First-principles data

threefold oxygen vacancy next to both dopants in (Ti, Y) co-doped HfO$_{2}$ at Δμ(O) = −4.15 eV by VASP (PBEsol, Makov-Payne) (remark: Fermi level 2 eV below the conduction edge) => ΔE$_{f}$ 1.10 eV